compound  space group  case  theory  remark  result
theta-TaN  P-6m2  H migration by the interstitial mechanism, path: the lowest for long-range travel along one line  RPBE  a doubtful electronic state; not checked against measurements  lowest principal value of the saddle's elastic dipole less the ground state's orientation average (positive if it expands the crystal) -5.9 eV; middle principal value of the saddle's elastic dipole less the ground state's orientation average (positive if it expands the crystal) -0.7 eV; highest principal value of the saddle's elastic dipole less the ground state's orientation average (positive if it expands the crystal) 6.5 eV
tetragonal Pd5SnP  #123  r2SCAN structure  LAK + Boltzmann transport with a constant relaxation time  the same calculation in r2SCAN missed its lab check on Hall coefficients for a constant mean free path; the mean Hall coefficient's sign depends on the scattering that is assumed  ordinary weak-field Hall coefficient at 295 K (negative if electron-like) (field along a) 1.96 ×10⁻¹⁰ m³/C; ordinary weak-field Hall coefficient at 295 K (negative if electron-like) (field along c) -0.820 ×10⁻¹⁰ m³/C; ordinary weak-field Hall coefficient at 295 K (negative if electron-like) (averaged over directions) 1.03 ×10⁻¹⁰ m³/C
HI adsorbed on bare Ru(0001)  -  coverage 0.99 per nm², reacted: split into I (on Ru) and H (on Ru), 1 I-H bond opened  RPBE  the same calculation in r2SCAN+rVV10 missed its lab check; other products may be lower  reactive adsorption energy from the gas (negative if exothermic) -2.50 eV
W(110)-supported Mo5 cluster  -  lowest form found, unreacted with the surface  RPBE  the same calculation in r2SCAN+rVV10 missed its lab check  binding energy per atom against isolated adatoms (positive if bound) 0.22 eV; energy to detach one atom as an isolated adatom 0.22 eV; energy per atom relative to the bulk metal 0.38 eV; binding energy per atom against free atoms (positive if bound) 5.27 eV; energy to split into adsorbed clusters of 3 and 2 atoms 0.57 eV
(0001)-oriented α-quartz (SiO2) with 9.7 × 10¹⁴ geminal surface hydroxyls per cm²  -  etch step (*O)SiF3 + CHF3(g) → *OCHF2 + SiF4(g) (CHF3 breaking the last Si-O back bond; once the site has reacted with 1 HF), 1.44 nm² cell  rev-vdW-DF2//r²SCAN+rVV10  not checked against measurements  reaction energy (from the separated reactants to the separated products) -0.01 eV
orthorhombic SrNi5P3  #63  r2SCAN structure, axes a < c < b  LAK + Boltzmann transport with a constant mean free path  the same calculation in r2SCAN missed its lab check  apparent carrier density from the size of the mean Hall coefficient at 295 K 4.57 ×10²² cm⁻³; Hall mobility at 295 K per nm of mean free path 0.642 cm²/(V s)
aqueous half-reaction [Au(C2O4)(H2O)2]⁺ + 2 e⁻ ⇌ [Au(C2O4)(H2O)]⁻ + H2O  -  ligand, in any protonation state: oxalate  r²SCAN-D4/SMD//B3LYP-D4 with 12 explicit outer waters  the method's mean absolute error on like measurements is 0.30 V  standard reduction potential vs SHE 0.92 V
hexagonal NbSi2  #180  off-center N on the Nb site  LAK + defect scattering theory  not checked against measurements  residual resistivity in the dilute limit (averaged over directions) 67.5 μΩ cm per at.%
gas-phase dissociation Bi(NMe2) → Bi + NMe2  -  -  ωB97M-V//ωB97X-D3(BJ)  not checked against measurements; a ground state's spin is unsure  bond dissociation energy at 0 K 1.56 eV
amorphous Ga-Zn oxide (Ga:Zn = 1:1)  -  O atom (bonded to 1 Ga and 3 Zn; 3.55 Å from the defect) at an O vacancy (charge 0; the missing O was bonded to 1 Ga and 3 Zn; nearest metals Zn at 1.5 Å, Ga at 1.7 Å, Zn at 1.8 Å, Zn at 2.5 Å and Ga at 3.3 Å)  DFT-r2SCAN  such values missed their lab check; a learned potential made the glass; the sign means little, as η is near 1  quadrupole coupling C_Q of ¹⁷O -1.82 MHz; field-gradient asymmetry η 0.93
cubic Al  #225  Si_Al-H_i pair, 108-site supercell, 3.26 Å apart, sharing 2 host neighbours, H beside 4 Al  DFT-r2SCAN  -  shortest H-Al distance 1.84 Å
gaseous Ru(chd)⁺  -  doublet, cation of: (1,3-cyclohexadiene)ruthenium  ωB97X-D3(BJ)  -  zero-point energy 3.438 eV
gas-phase reaction InH2(nPr) → InH + C3H8  -  -  CCSD(T)//PBE0-D3(BJ)  not checked against measurements  activation enthalpy at 298 K (one step) 201.0 kJ/mol
Co interstitial inside the layer of free-standing monolayer 2H-WSe2  -  -  rev-vdW-DF2  the same atoms are lower as another defect; not checked against measurements  formation energy when neutral (from hcp Co) 3.17 eV
unsupported (011) nanosheet comprising 8 cationic layers of m-HfO2 (P21/c)  -  with 1 × (O replaced by NH) on each face per 37 Å² cell  r²SCAN+rVV10  not checked against measurements  mean bond length of NH bound to 3 cations (at the surface) 2.30 Å; mean Bader charge of NH bound to 3 cations (at the surface) -1.23 e; mean bond length of O bound to 2 cations (at the surface) 1.97 Å; mean Bader charge of O bound to 2 cations (at the surface) -1.22 e; mean bond length of O bound to 3 cations (at the surface) 2.10 Å; mean Bader charge of O bound to 3 cations (at the surface) -1.32 e
4H-SiC/SiO2 heterostructure formed on the polar faces (model no. 3)  -  Si atom (bonded to 4 C at 1.88 to 1.89 Å; 6.4 Å into the 4H-SiC from the interface at the C face (000-1) of 4H-SiC) in a stack  r²SCAN ΔSCF on HSE06 geometries  atoms' shifts narrowly missed their lab check; one small model of the interface; the frozen core made Si's shifts 12% too large in test molecules  core-level Si 2p binding-energy shift (relative to the mean line inside the 4H-SiC) 0.01 eV
the gas-phase dissociation WSCl⁺ → WS⁺ + Cl  -  -  ωB97M-V//ωB97X-D3(BJ)  not checked against measurements  dissociation energy at 0 K 3.98 eV
CuCl(110) facet  -  ligand transfer Cl* + H(Me2amd) → Me2amd* + HCl (Me2amd = N,N'-dimethylacetamidinate), which hands Me2amd to a top Cu atom (originally bonded to 3 Cl), 1.60 nm² cell  HSE06-D3(BJ)//r²SCAN+rVV10  not checked against measurements; the whole slab distorted, so it may not be the real surface  adsorption energy before reaction (negative if bound) -1.33 eV; reaction energy (from the separated reactants to the adsorbed products, before desorption) 0.41 eV; reaction energy (from the separated reactants to the separated products, in the surface's lowest form found) 0.28 eV
amorphous In-Ga-Zn oxide (In:Ga:Zn = 2:1:3)  -  O atom (bonded to 1 In, 1 Ga and 1 Zn; 2.63 Å from the defect) at an O vacancy holding one H (charge +1; as H on metal; the missing O was bonded to 1 In, 2 Ga and 1 Zn; nearest metals Ga at 1.8 Å, Zn at 2.0 Å, Ga at 2.3 Å, In at 2.6 Å and In at 3.3 Å)  LAK on r²SCAN geometries  such values missed their lab check; a learned potential made the glass; the sign means little, as η is near 1  quadrupole coupling C_Q of ¹⁷O -4.62 MHz
a-Si3N4 with an areal density of 4.3 per nm² for NH2 and 4.3 per nm² for NH  -  benzoic acid adsorbed, 1.16 nm² cell  ωB97M-V//r²SCAN+rVV10  not checked against measurements; one patch of a glass that a learned potential made; the slab has a lower form  molecular adsorption energy (negative if bound) -1.13 eV
gas-phase reaction Cr(CO)5(PH3) → Cr(CO)5 + PH3  -  -  ωB97M-V//PBE0-D3(BJ)  this method missed its lab check  bond dissociation enthalpy at 298 K 138.7 kJ/mol; Gibbs energy of reaction at 298 K and 1 bar 92 kJ/mol; Gibbs energy of reaction at 500 K and 1 bar 58 kJ/mol; Gibbs energy of reaction at 700 K and 1 bar 25 kJ/mol
pair of neutral La and Ir atoms in vacuum  -  lowest electronic state found, relative to the separate atoms  scalar-relativistic LDA  not checked against measurements  interaction energy (0.9 Å apart) 513.6 eV; interaction energy (1 Å apart) 312.1 eV
single Ir adatom on Rh(111) with both in-plane lattice constants reduced by 1.5%  -  -  RPBE  the same calculation in r2SCAN+rVV10 missed its lab check on metal adatoms; functionals disagree on its spin  adsorption energy from the free atom (negative if bound) -4.395 eV
HfO2/N-incorporated SiO2 on (001) silicon  -  O atom (bonded to 2 Si at 1.62 to 1.71 Å with an angle of 148°; 1.7 Å from the defect's centre; at the Si/SiO2 interface at the channel's lower face) at a Si dangling bond (backed by two Si and one O) (charge -1; at the Si/SiO2 interface at the channel's lower face) in a stack  r²SCAN ΔSCF on HSE06 geometries  atoms' shifts narrowly missed their lab check; one small model of the interface  core-level O 1s binding-energy shift (relative to the same atom without the defect) -1.05 eV
gas-phase dissociative electron attachment e⁻ + HfI(NMe2)3 → Hf(NMe2)3⁻ + I  -  -  PBE0-D3(BJ)//ωB97X-D3(BJ)  not checked against measurements  thermochemical threshold energy at 0 K 4.16 eV
pair of neutral Kr and Os atoms in vacuum  -  lowest electronic state found, spin-unrestricted  scalar-relativistic LDA  unlike r2SCAN's  net number of unpaired spins (0.35 Å apart) 0.00; net number of unpaired spins (2.2 Å apart) 2
yttrium–germanium co-doped tetragonal Hf0.5Zr0.5O2 (P42/nmc), on 12.5% and 6.25% of cation sites respectively, with 3.12% of O sites vacant as compensation  -  stress-free, one quasi-random Hf13Zr13Y4Ge2O62 cell  r²SCAN+rVV10  the tetragonal cell is distorted, and is tetragonal only on average  mean Born effective charge of Y 3.97 e; mean Born effective charge of Hf 5.25 e; mean Born effective charge of Zr 5.33 e; mean Born effective charge of Ge 3.80 e; mean Born effective charge of O -2.60 e
the reaction PH3* → PH2* + H* on Al/Rh-terminated RhAl(110)  -  -  optB88-vdW//rev-vdW-DF2  not checked against measurements  reaction energy (each species adsorbed separately) -0.49 eV
ZnO (wurtzite)  -  (0001) film at +2% biaxial strain  DFT-PBEsol  not checked against measurements  longitudinal sound speed along c at open circuit 5.99 km/s
polar orthorhombic (Pca21) ZrO2 with La on 6.25% of the cation sites and compensating vacancies on 1.56% of the O sites  -  (111) film at -3% biaxial strain, one quasi-random Zr30La2O63 cell  HSE06 on r²SCAN+rVV10 geometries  not checked against measurements  theoretical band gap (counting any defect levels) 5.1 eV
reaction Sc(Me-amd)3* + H* → Sc(Me-amd)2* + HMe-amd* on Al/Sc-terminated Al3Sc(111)  -  HMe-amd: N,N'-dimethylacetamidine, Me-amd: N,N'-dimethylacetamidinate  harmonic transition-state theory on optB88-vdW//rev-vdW-DF2  the same calculation in rev-vdW-DF2 missed its lab check on barriers; the saddle is only one stage's, and another may be higher; DFT didn't follow the whole path  log10 of the forward rate constant in s⁻¹ (200 °C, per site at unit coverages) -0.7; log10 of the forward rate constant in s⁻¹ (300 °C, per site at unit coverages) 1.8; log10 of the forward rate constant in s⁻¹ (400 °C, per site at unit coverages) 3.6; log10 of the backward rate constant in s⁻¹ (300 °C, per site at unit coverages) 5.6
etch reaction of Ge(GeH3)(OH)2-GeH3 with NH4⁺/HF2⁻ (germanium cluster model, Ge-Ge bond breaking, aqueous)  -  3 further explicit waters, etchant at 1 mol/L, its parts already together, direct path with no adduct  ωB97M-V/SMD//B3LYP-D4  this method missed its lab check  electronic energy of the reactant complex relative to the separated reactants -50.4 kJ/mol; electronic energy of the first transition state relative to the separated reactants (Ge-F forms and Ge-Ge breaks) 54.5 kJ/mol; electronic energy of the intermediate relative to the separated reactants (with the bond broken and a new group on the center) 51.5 kJ/mol; electronic energy of the second transition state relative to the separated reactants (H transfer) 59.8 kJ/mol; electronic energy of the product complex relative to the separated reactants -50.6 kJ/mol